Crystal  Symmetry  Case  Theory  Remark  Result
In4PAsSb2  I-42m  -  PBEsol  -  calculated energy separation between the highest filled and lowest empty states 0.000 eV
VMo2CrN4  P-6m2  Ti_{Mo} center, 1/8 substitution  MGGAC  -  electronic density of states near the Fermi level (within about 0.4 eV) 0.465 states/eV per atom
LaPt4Zn6  P-6m2  neutral V_{Pt} center (10-fold site), 33-site supercell, all Δμ = 0 relative to the elemental phases  MACE-MPA-0 (machine-learned potential)  -  formation energy E_f 1.77 eV
VNi4Ga  P-1  -  HSE06  -  calculated E_gap 0.00 eV
Ta2FeB2  P4/mbm  neutral Fe vacancy, 30-atom cell, from the pure elements  SevenNet-0 (machine-learned potential)  -  formation energy E_f 1.70 eV
dipotassium sulfite  P-3m1  -  HSE06  -  calculated largest Eg near the Fermi energy 6.402 eV; calculated energy separation between the highest filled and lowest empty states 6.402 eV
AgCuHgGeSe4  I-4  Ga_{Hg} center, 1/4 substitution  HSE06  doubtful: it includes the strain energy of another functional's geometry  substitutional energy 0.00 eV
CsPb2F5  I4/mmm  O_{F} center (4-fold site), 1/20 substitution  HSE06  doubtful  total spin moment ms of the cell 0.000 Bohr magnetons; largest on-site spin moment 0.000 Bohr magnetons
KAcCl4  P4/mmm  Li_{K} center, 1/4 substitution  HSE06  -  calculated largest Eg near the Fermi energy 5.792 eV; calculated energy separation between the highest filled and lowest empty states 5.792 eV
MoTlOCl4  -  N_{O} center in a sheet, 1/4 substitution  HSE06  -  E_vac − E_VBM 7.32 eV
MgVGe  P4/nmm  -  OFR2  -  electronic density of states near the Fermi level (within about 0.2 eV) 0.540 states/eV per atom
Ta2WTiC4(1 0 0) surface  I-4m2  thickness t = 11.0 Å  rMS-RPBEl  -  electronic density of states near the Fermi level (within about 0.2 eV) 0.344 states/eV per atom
La5Ag2In  I4/mcm  neutral V_{La} center (14-fold site), supercell of 32 atoms  PBEsol  -  electronic density of states near the Fermi level (within about 0.4 eV) 1.304 states/eV per atom
In3Ga2Te5  I4/mmm  (110) surface, 6.1 Å film  v2-sregTM  -  workfunction 4.45 eV
Nb5Mo4Al(1 1 0) surface  P4/mmm  thickness t = 6.9 Å  r2SCAN  -  workfunction 4.65 eV
Pd2CuAl(1 0 0) surface  I4/mmm  thickness t = 8.0 Å  r2SCAN  -  workfunction 4.64 eV